Simulation summary

Task: estimate the r2SCAN result for Mg2I2O9 (Cm).
Answer: E_form -0.98 eV per atom

Task: estimate the r2SCAN result for NiTa2O6 (P42/mnm).
Answer: E_form -2.69 eV per atom

Task: estimate the HSE06 result for tetragonal LiNa2PS4 (I-4).
Answer: E_form -1.00 eV per atom

Q: What does r2SCAN give for monoclinic As2KNaPt (P21/c)?
A: The E_form is -0.60 eV per atom.